Computed values

With r2SCAN+rVV10, we obtain for a surface O atom (bonded to 3 Mg, and to Si of the adsorbate; 0.2 Å above the adsorbate-free surface's top heavy atom) beside the adsorbed product of the step O-H* + SiMe3(NMe2) → O-SiMe3* + HNMe2 on OH-terminated MgO(111) with a bridging OH density of 13.1 nm⁻² (coverage = 1.09/nm2) (remark: the product may have lower forms) a bond length O-Mg of 2.13 Å and a bond length O-Si (to the adsorbate) of 1.62 Å.